DFT results

## wurtzite AlN with Li on 8.33% of the cation sites and P on 8.33% of the cation sites, stress-free, one quasi-random Al40Li4P4N48 cell
DFT (PBEsol) results
remark: the same calculation in r2SCAN+rVV10 missed its lab check
electromechanical coupling kt²: 6.5 %

## GaN (wurtzite), Li content 12.5% and Hf content 25% of cation sites, fully relaxed Ga30Hf12Li6N48 supercell, one special quasi-random structure
r2SCAN+rVV10 results
remark: not checked against measurements
electromechanical coupling kt²: 23.7 %

## AlN (wurtzite), B content 4.17% and Gd content 4.17% of cation sites, fully relaxed Al44B2Gd2N48 supercell, one special quasi-random structure
DFT (LDA) results
remark: the same calculation in r2SCAN+rVV10 missed its lab check
electromechanical coupling kt²: 7.8 %

## wurtzite AlN with 41.7% Gd on the cation sublattice, fully relaxed Al28Gd20N48 supercell, one special quasi-random structure
DFT (LDA) results
remark: the same calculation in r2SCAN+rVV10 missed its lab check
electromechanical coupling kt²: 13.7 %

## wurtzite GaN with 25% Gd on the cation sublattice, fully relaxed Ga36Gd12N48 supercell, one special quasi-random structure
r2SCAN+rVV10 results
remark: not checked against measurements
electromechanical coupling kt²: 6.1 %

## wurtzite AlN doped with Y (16.7% of all cation sites), with the dopants restricted to alternating c-planes, no applied stress or strain, modeled with an Al40Y8N48 cell
DFT (r2SCAN) results
remark: the same calculation in r2SCAN+rVV10 missed its lab check
electromechanical coupling kt²: 7.9 %

## wurtzite ZnO with gallium substituted on 4.17% of cation sites and a compensating cation-vacancy concentration of 2.08% of cation sites, fully relaxed Zn45Ga2O48 supercell, one special quasi-random structure
r2SCAN+rVV10 results
remark: not checked against measurements
electromechanical coupling kt²: 8.4 %

## AlN (wurtzite), Mg content 16.7% and Hf content 16.7% of cation sites, (0001) epitaxial film, +2% biaxial strain, alloy modeled by one Al32Mg8Hf8N48 SQS
DFT (PBEsol) results
remark: the same calculation in r2SCAN+rVV10 missed its lab check
electromechanical coupling kt²: 34.8 %